Formula; Theory; Adatom–Re bond length (shortest) at the most stable site [angstrom]; Vertical distance above the outermost atom of the clean surface, at the minimum-energy site [angstrom]; Atoms-in-molecules (AIM) charge at the lowest-energy site [e]; Absolute value of the Hirshfeld-projected spin moment on the adatom, most stable site [μB]; E_hcp − E_fcc [eV]
Si adatom on Re(0001); r²SCAN+rVV10; 2.43; 1.84; 0.19; 0.00; 0.221